La<sub>2</sub>AgZn<sub>4</sub>Ge<sub>3</sub> (C222, orthorhombic), Al-on-Ge substitution (4-fold site), sublattice concentration 1/9 by r²SCAN -> N(E) within ~0.4 eV of E<sub>F</sub> 0.285 states/eV per atom
LaZrCu (Cmcm), (001) surface, 12.3 Å film by r²SCAN+D3(BJ) -> surface energy per unit area 1.5 J m⁻²
CdHg<sub>3</sub>SSe<sub>3</sub> (Amm2, orthorhombic) by r²SCAN -> E<sub>f</sub> -0.4 eV per atom
CsCl-type VRu by r²SCAN+SOC -> E<sub>f</sub> -0.3 eV per atom
LaIr<sub>4</sub>B<sub>4</sub> (P4<sub>2</sub>/n, tetragonal) by GGA-PBEsol -> N(E) within ~0.4 eV of E<sub>F</sub> 0.327 states/eV per atom
Y<sub>3</sub>AsP<sub>2</sub>O<sub>12</sub> (C222, orthorhombic) by GGA-PBEsol -> effective mass of electrons 0.82 m_e
PbSn<sub>2</sub>SSe<sub>2</sub> (I4/mmm, tetragonal), (110) facet, film thickness 5.9 Å by PET-OMat-S (machine-learned potential) -> surface energy per unit area 0.1 J m⁻²
NbS (P3m1, trigonal), vanadium-on-Nb substitution, sublattice concentration 1/18 by r²SCAN -> N(E) within ~0.4 eV of E<sub>F</sub> 0.592 states/eV per atom